Computed values

crystal  case  method  remark  Gibbs energy change ΔG for forming the prereaction complex from the separated reactants at 25 °C [kJ mol⁻¹]  Gibbs free energy change at 25 °C from the separated reactants to transition state 1 (Ti-O bond-forming step) [kJ mol⁻¹]  ΔG for forming the first intermediate, with the bond unbroken and a new non-water ligand on the metal, from the separate reactants at 25 °C [kJ mol⁻¹]  ΔG(separated reactants → TS2) at 25 °C (H transfer) [kJ mol⁻¹]  second-intermediate free energy referenced to the free reactants (bond not yet broken, entering group other than water bonded to the metal, 25 °C) [kJ mol⁻¹]  Gibbs energy ΔG of the Ti–O bond-breaking transition state TS3 at 25 °C referenced to infinitely separated reactants [kJ mol⁻¹]
rupture of the Ti–O linkage of Ti(OH)3–OSi(OH)3 (a molecular model of titanium silicate) on reaction with H3PO4 in water  3 further explicit waters, etchant at 1 mol/L, a path on which the metal first binds the new group  ωB97M-V/SMD//B3LYP-D4  this method missed its lab check; includes the metal's uptake of water; the metal may hold too few waters; forms with a further bridge, which can be much lower, were left out  0.6  3.0  -25.0  10.5  4.9  10.9